Simulation summary

Task: estimate the hybrid DFT (HSE06) result for an O vacancy (charge +1; the missing O was bonded to 1 In and 2 Ga; nearest metals Ga at 1.6 Å, Ga at 1.7 Å, In at 2.6 Å, Ga at 3.3 Å and In at 3.7 Å) in amorphous oxide of In and Ga in the atomic ratio 1:5 (remark: not checked against measurements; a learned potential made the glass).
Answer: energy relative to the mean of the two neighbouring charge states (positive if this form is never stable) 1.54 eV

Q: What does hybrid DFT (HSE06) give for an O vacancy (charge +1; the missing O was bonded to 1 Ga and 3 Zn; nearest metals Ga at 1.8 Å, Zn at 1.9 Å, Zn at 2.1 Å, Zn at 2.6 Å and Ga at 3.1 Å) in amorphous indium gallium zinc oxide with an atomic ratio of In:Ga:Zn = 1:3:6 (remark: not checked against measurements; a learned potential made the glass)?
A: The energy relative to the mean of the two neighbouring charge states (positive if this form is never stable) is 1.19 eV.